Computed values

compound, space group, system, theory, remark, result
orthorhombic Mn₂ZrWO₈(010) surface, Cmmm, 10.5 Å film, PBEsol+DMFT, not the ground state, maximum PM-phase persistent d-shell moment 3.914 μB; highest instantaneous on-site magnetic moment of the d electrons 3.991 μB
orthorhombic Sn₂Si₂CGe₃, Cmm2, -, optB88-vdW, doubtful: it includes the strain energy of another functional's geometry, formation enthalpy 0.3 eV per atom
tetragonal Hf₃RuPd₂(110) surface, P4/mmm, 6.8 Å film, r2SCAN+SOC, -, mean density of states in a window of roughly ±0.2 eV centred on EF 0.740 states/eV per atom
tetragonal Ag₄BiSb₃O₄S₄, I4mm, -, OFR2, -, me* 0.24 m_0
hexagonal LaGaBi₂, P6/mmm, "Ge at the Bi position (next to 4 Bi and 4 La), 1 in 24", GGA-PBEsol, doubtful, energy of substitution 0.6 eV
tetragonal ScAg₈(110) surface, I4/mmm, 18.3 Å film, HSE, doubtful: it includes the strain energy of another functional's geometry, surface energy per unit area 0.8 J/m²
rhombohedral BaRhCu₂, R3̄m, -, PET-OMAD-S (machine-learned potential), -, K0 68 GPa
trigonal Co₂Ni₇, P3̄1m, -, GGA-PBEsol, -, K0 233 GPa
tetragonal CsRbOsO₄(100) surface, I4̄, 16.6 Å film, HSEsol+SOC, doubtful: it includes the strain energy of another functional's geometry, surface energy per unit area 0.2 J/m²
monoclinic BaSr₂Ag₃O₆, C2/m, -, r²SCAN, -, average volume per atom 15 Å3/atom
RhCuZn6, Pmm2, "neutral Rh vacancy, 32-atom cell, from the pure elements", GGA-PBEsol, -, defect formation energy 1.7 eV
tetragonal MgLaPdSi₂, I4̄m2, "neutral Mg-on-Pd antisite defect, 25-atom cell, from the pure elements", PET-OMAD-S (machine-learned potential), -, defect formation energy 1.6 eV
tetragonal CaIn₆Sn, P4/mmm, "Cd at the In position (site 1 of 2), 1 in 24", r2SCAN+D3(BJ), -, energy of substitution 0.2 eV
rhombohedral NiIn₄, R3̄m, "Zn at the In position (12-fold site), 1 in 28", DFT-LDA, -, mean density of states in a window of roughly ±0.4 eV centred on EF 0.466 states/eV per atom
trigonal HfTi₃As₂P₂(112̄0) surface, P3m1, 5.3 Å film, HSE, -, workfunction 4.3 eV
rhombohedral LiOsF₆(101̄0) surface, R3̄, 4.6 Å film, mBEEF, doubtful: it includes the strain energy of another functional's geometry, surface energy per unit area 0.2 J/m²
cubic MnCo₂, Fd3̄m, "Cr at the Mn position, 1 in 8", HSE, -, energy of substitution 0.9 eV
orthorhombic Y₃ScPd₈Cu₄, Immm, -, SevenNet-l3i5 (machine-learned potential), -, K0 113 GPa
monoclinic Ti₄Nb₃N₇, C2/m, "neutral N vacancy (site 1 of 4), 42-atom cell, from the pure elements", GGA-PBEsol, -, defect formation energy 2.1 eV
HfGeO4, I41/a, "Ru substituting for Hf, 1 in 4", MS1, -, total spin magnetic moment of the cell 2 μB; largest atomic spin magnetic moment 1.553 μB
Fr2Se, Fm-3m, "(110) surface, 14.9 Å film", HSE, -, average distance from each atom to its closest neighbor 3.656 Å; slab thickness between the outermost nuclei 12.23 Å; shortest interatomic contact 3.594 Å
orthorhombic Mg₆Ga₅Al(001) surface, Immm, 19.2 Å film, r²SCAN, doubtful, mean density of states in a window of roughly ±0.2 eV centred on EF 0.360 states/eV per atom
orthorhombic MgZnSn, Cmc2₁, "In at the Zn position, 1 in 8", r2SCAN+rVV10, -, mean density of states in a window of roughly ±0.4 eV centred on EF 0.264 states/eV per atom
tetragonal Mo₃Ge₂Si₄(110) surface, I4/mmm, 9.1 Å film, r²SCAN, -, mean density of states in a window of roughly ±0.2 eV centred on EF 0.437 states/eV per atom
trigonal Ba₂CaRuFe₂O₉, P3̄m1, -, HSE, -, net spin moment 0.8 μ_B/atom
TiCoGe, -, "(101̄0) slab, about 10 Å thick (on the ordered crystal's own axes), with Pd for the outermost Co", SOGGA, -, mean density of states in a window of roughly ±0.2 eV centred on EF 0.873 states/eV per atom
tetragonal HfNi₂Si₂, P4/nmm, "Ti at the Hf position, 1 in 8", HISS, -, mean density of states in a window of roughly ±0.4 eV centred on EF 0.301 states/eV per atom
monoclinic TiO (titanium(II) oxide), Pm, "S at the O position (site 1 of 9), 1 in 18", HSE, -, mean density of states in a window of roughly ±0.4 eV centred on EF 0.143 states/eV per atom
InGaSeTe, P3m1, "sheet, 1 layer", r2SCAN+D3(BJ), doubtful, ionization potential 5.5 eV
PbSnSe₂, -, "neutral Pb-on-Sn antisite defect in a sheet, 36-atom cell", r2SCAN+rVV10, doubtful, ionization potential 6.0 eV
rhombohedral CuGeAsS, R3m, "P at the As position, 25% P", v2-sregTM, -, mean density of states in a window of roughly ±0.4 eV centred on EF 0.109 states/eV per atom
RuRh3, P63/mmc, "(10-10) surface, 9.3 Å film", GGA-PBEsol, -, surface energy per unit area 2.7 J/m²